Formula & Case & Functional & Remark & Result \\
\hline
hafnon (HfSiO$_4$) & defect pair of an aluminum-for-silicon substitution and interstitial hydrogen, charge 0 & r2SCAN & such values missed their lab check, which had only other elements & initial-state Hf 4f binding-energy shift from the perfect crystal (one atom 2.7 Å from the defect's centre) 0.02 eV; initial-state Hf 4f binding-energy shift from the perfect crystal (one atom 3.0 Å from the defect's centre) 0.13 eV; initial-state Hf 4f binding-energy shift from the perfect crystal (one atom 3.6 Å from the defect's centre) -0.23 eV; initial-state Hf 4f binding-energy shift from the perfect crystal (one atom 3.8 Å from the defect's centre) 0.06 eV; initial-state Hf 4f binding-energy shift from the perfect crystal (one atom 4.4 Å from the defect's centre) -0.26 eV \\
baddeleyite-type HfO$_2$ & defect pair of a lanthanum-for-hafnium substitution and interstitial lithium, charge 0 & r2SCAN & such values missed their lab check, which had only other elements; the frozen core may make Hf's shifts 10 to 20% too large & initial-state Hf 4f binding-energy shift from the perfect crystal (one atom 2.7 Å from the defect's centre) -0.09 eV; initial-state Hf 4f binding-energy shift from the perfect crystal (one atom 2.9 Å from the defect's centre) 0.03 eV \\